First-principles data

crystal  space group  method  volume [Å³/atom]
monoclinic BeOsPtSi  P2₁, No. 4  DFT-r2SCAN  12.6
triclinic MgMo₄O₁₄Sr  P1̄, No. 2  DFT-r2SCAN  15.4
rhombohedral BC₂N  R3m, No. 160  DFT-r2SCAN  5.8
tetragonal O₄Pt₂Zr  I4₁/a, No. 88  DFT-r2SCAN  11.4